{"compound": "Sc4In", "space_group": "I4/mmm", "method": "r²SCAN", "Sc 3d electron count per atom (filled states)": 1.8, "DOS-weighted average of E − EF over occupied Sc 3d states [eV]": -1.05, "In 5s electron count per atom (filled states)": 1.2, "DOS-weighted average of E − EF over occupied In 5s states [eV]": -5.87, "In 5p electron count per atom (filled states)": 2.6, "DOS-weighted average of E − EF over occupied In 5p states [eV]": -2.42}
{"compound": "defect chalcopyrite CdAl₂Te₄", "method": "r2SCAN+rVV10", "Cd 4d electron count per atom (filled states)": 10, "mean energy of the filled cadmium 4d states measured from the valence band edge [eV]": -8.19, "Al 3p electron count per atom (filled states)": 1.8, "Te 5s electron count per atom (filled states)": 1.7, "mean energy of the filled tellurium 5s states measured from the valence band edge [eV]": -10.66, "Te 5p electron count per atom (filled states)": 4.5}
{"compound": "LaRhSn2", "space_group": "Cmcm", "method": "r²SCAN", "La 5d electron count per atom (filled states)": 2.1, "DOS-weighted average of E − EF over occupied La 5d states [eV]": -2.33, "La 4f electron count per atom (filled states)": 0.2, "DOS-weighted average of E − EF over occupied La 4f states [eV]": -1.57, "Rh 4d electron count per atom (filled states)": 8.5, "DOS-weighted average of E − EF over occupied Rh 4d states [eV]": -2.35}
{"compound": "Mo1 Ni1 Ru1 W1", "space_group": "Pmmm, No. 47", "method": "r²SCAN", "Ru 4d electron count per atom (filled states)": 7.3, "DOS-weighted average of E − EF over occupied Ru 4d states [eV]": -3.08}